Formula; Symmetry; System; Functional; Remark; Result
Pd2GeSi (100); Pmn2_1, orthorhombic; 3.5 Å thick layer; DFT-PBE; -; "mean distance to the nearest neighbour 2.355 Å; distance between the film's outermost nuclei 2.650 Å; shortest distance between two atoms 2.302 Å"
ferroelectric NaNO2 (010); -; 8.1 Å thick layer; DFT-r2SCAN; -; "mean distance to the nearest neighbour 1.537 Å; distance between the film's outermost nuclei 7.468 Å; shortest distance between two atoms 1.243 Å"
TiSiO4 (010); Pmc2_1, orthorhombic; 15.3 Å thick layer; DFT-r2SCAN; -; "mean distance to the nearest neighbour 1.653 Å; distance between the film's outermost nuclei 14.52 Å; shortest distance between two atoms 1.613 Å"
rock-salt TiN; Fm-3m; (001) surface, 12.7 Å film; DFT-PBE; -; "mean distance to the nearest neighbour 2.077 Å; distance between the film's outermost nuclei 10.74 Å; shortest distance between two atoms 1.986 Å"
HfNbAl6; C2/m; (010) surface, 5.8 Å film; DFT-PBE; -; "mean distance to the nearest neighbour 2.716 Å; distance between the film's outermost nuclei 4.076 Å; shortest distance between two atoms 2.668 Å"
GaSb; -; (100) film, about 11 Å thick, with As for the outermost Sb; rev-vdW-DF2; -; "mean distance to the nearest neighbour 2.781 Å; height between the outermost atoms 8.965 Å; distance from a replaced site to the nearest atom of the rest of the film 2.711 Å"
RuFe2Pd (110); P4/mmm, tetragonal; 8.4 Å thick layer; DFT-PBEsol; not the ground state; "mean distance to the nearest neighbour 2.519 Å; distance between the film's outermost nuclei 6.546 Å; shortest distance between two atoms 2.467 Å"
Al5P3As2 (11-20); R3m, rhombohedral; 4.0 Å thick layer; DFT-PBE; -; "mean distance to the nearest neighbour 2.332 Å; distance between the film's outermost nuclei 2.598 Å; shortest distance between two atoms 2.302 Å"
YPbPS (110); P4/mmm, tetragonal; 8.7 Å thick layer; DFT-PBE; -; "mean distance to the nearest neighbour 2.825 Å; distance between the film's outermost nuclei 6.008 Å; shortest distance between two atoms 2.699 Å"
FeCl2; R-3m, rhombohedral; two-dimensional structure, 2 ML; rev-vdW-DF2; -; "mean distance to the nearest neighbour 2.449 Å; height between the outermost atoms 8.725 Å; mean spacing of the layers 5.901 Å"
MgZnSSe; P3m1; (11-20) surface, 10.1 Å film; DFT-PBE; -; "mean distance to the nearest neighbour 2.382 Å; distance between the film's outermost nuclei 8.462 Å; shortest distance between two atoms 2.260 Å"
Ti2GaAl (110); P4/mmm, tetragonal; 8.0 Å thick layer; DFT-PBE; -; "mean distance to the nearest neighbour 2.770 Å; distance between the film's outermost nuclei 6.144 Å; shortest distance between two atoms 2.735 Å"